First-principles data

Calculations on the S_P defect in trimolybdenum phosphide (Mo3P) (C2, monoclinic) (1 in 8) with PET-MAD-S 1.6 (machine-learned potential) yield a substitution energy of 0.83 eV. Calculations on the Sn_Ca defect in CaMnF6 (R-3, rhombohedral) (1 in 4) with DFT (LDA) (remark: doubtful: it includes the strain energy of another functional's geometry) yield a substitution energy of 5.81 eV. With optB88-vdW, we obtain for Pd substituting for Sb in rhombohedral Sb2Te3 (R-3m) (1 in 14) (remark: doubtful: it includes the strain energy of another functional's geometry) a substitution energy of 0.30 eV. With DFT (r2SCAN), we obtain for the Te_Se defect (next to 2 Sc and 4 Y) in YScSe2 (P4/mmm, tetragonal) (1 in 16) a substitution energy of 1.34 eV. With DFT (r2SCAN), we obtain for the C_As defect in Fr3Cu3As2 (R-3m, rhombohedral) (1 in 8) a substitution energy of 3.70 eV. Calculations on Ga substituting for Mg in CaMgTi2O6 (R3) (1 in 4) with r2SCAN+D3(BJ)-ATM yield a substitution energy of 3.75 eV. Calculations on the P_Se defect (site 3 of 3) in Li2Ta2Se3S (P3m1, trigonal) (1 in 12) with PET-OMAD-S (machine-learned potential) yield a substitution energy of 0.50 eV. Calculations on the Ir_Cd defect in orthorhombic dicadmium stannate (1 in 8) with hybrid DFT (HSE06) (remark: doubtful: it includes the strain energy of another functional's geometry) yield a substitution energy of 3.67 eV. With MACE-MPA-0+D3(BJ) (machine-learned potential), we obtain for a vanadium-on-Hf substitution (next to 4 S, 1 Se and 1 Te) in Hf5S6Se2Te2 (Cm, monoclinic) (1 in 10) a substitution energy of 2.51 eV. Calculations on the Au_Ag defect in PtAg3 (Pm-3m, cubic) (1 in 24) with r2SCAN+SOC (remark: doubtful: it includes the strain energy of another functional's geometry) yield a substitution energy of -0.13 eV. With SevenNet-0 (machine-learned potential), we obtain for the S_O defect (next to 1 Hf, 2 La and 1 Sr) in SrLa2HfO6 (R3, rhombohedral) (1 in 18) a substitution energy of 3.15 eV. With hybrid DFT (HSE06), we obtain for the C_N defect in Ba3CrN3 (P6_3/m, hexagonal) (1 in 12) a substitution energy of 2.31 eV. With rev-vdW-DF2, we obtain for Si substituting for Ga (5-fold site) in La2Pt4NiGa3 (C222) (1 in 9) (remark: doubtful: it includes the strain energy of another functional's geometry) a substitution energy of -0.52 eV. Calculations on Pt substituting for Ge in beta-MoGe2 (I4/mmm) (1 in 18) with hybrid DFT (HSE06) yield a substitution energy of 1.61 eV. With r2SCAN+rVV10, we obtain for Sn substituting for Al in InAlTe3 (R3m) (1 in 7) a substitution energy of 0.14 eV. Calculations on the Pb_P defect in Mg2PN3 (Cmc2_1, orthorhombic) (1 in 8) with hybrid DFT (HSE06) (remark: doubtful: it includes the strain energy of another functional's geometry) yield a substitution energy of 9.17 eV. Calculations on the Bi_Si defect (4-fold site) in Y2Ni4AlSi3 (C222, orthorhombic) (1 in 9) with r2SCAN+SOC (remark: doubtful: it includes the strain energy of another functional's geometry) yield a substitution energy of 2.01 eV. Calculations on the Br_S defect (site 1 of 6) in diantimony trisulfide (Sb2S3) (P-1, triclinic) (1 in 24) with TM (remark: doubtful: it includes the strain energy of another functional's geometry) yield a substitution energy of 0.37 eV. Calculations on the Sc_In defect in tetragonal silver indium disulfide (1 in 8) with DFT (PBEsol) yield a substitution energy of -2.66 eV. Calculations on the Hg_Tl defect in NaTl2AlF6 (Fm-3m, cubic) (1 in 8) with DFT (LDA) (remark: doubtful: it includes the strain energy of another functional's geometry) yield a substitution energy of 2.49 eV. Calculations on the Ag_Si defect in elemental silicon (Si) (Ia-3, cubic) (1 in 64) with DFT (LDA) (remark: doubtful: it includes the strain energy of another functional's geometry) yield a substitution energy of 1.11 eV. With hybrid DFT (HSE06), we obtain for the Sb_Ge defect in Mg3Sc3CuGe2 (P31m, trigonal) (1 in 6) (remark: doubtful: it includes the strain energy of another functional's geometry) a substitution energy of 0.11 eV. With DFT (PBEsol), we obtain for Ga substituting for Si (site 3 of 4) in SnSi2N4 (Pm) (1 in 8) a substitution energy of 3.73 eV. With rVV10, we obtain for the W_Si defect (site 2 of 2) in silicon(IV) selenide (SiSe2) (P2_1/c, monoclinic) (1 in 8) a substitution energy of 2.06 eV. With DFT (r2SCAN), we obtain for the I_Se defect (3-fold site) in CuBSe2 (C2/m, monoclinic) (1 in 16) a substitution energy of 0.42 eV. Calculations on the In_Zn defect in Sc2Rh4ZnSn (R-3m, rhombohedral) (1 in 4) with hybrid DFT (HSE06) (remark: doubtful: it includes the strain energy of another functional's geometry) yield a substitution energy of 0.03 eV. With DFT (r2SCAN), we obtain for the As_S defect in Ti4C2SSe (P-6m2, hexagonal) (1 in 4) a substitution energy of 1.75 eV. Calculations on Sn substituting for Ge in Sc3ZnAl3Ge2 (P31m) (1 in 6) with DFT (r2SCAN) yield a substitution energy of 0.80 eV. With MACE-MPA-0 (machine-learned potential), we obtain for the Sb_Se defect in Ga2Se2Te (I4_1md, tetragonal) (1 in 12) a substitution energy of 1.62 eV. Calculations on the P_Ge defect in Si7C5Ge2 (Imm2, orthorhombic) (1 in 4) with DFT (PBEsol) yield a substitution energy of -0.69 eV. Calculations on the As_Ni defect in CrB-type nickel monoboride (1 in 12) with DFT (r2SCAN) yield a substitution energy of 5.17 eV. With DFT (PBEsol), we obtain for Fe substituting for Cu (site 1 of 2) in Zr2PtPdCu2In2 (P-4m2) (1 in 8) a substitution energy of 0.57 eV.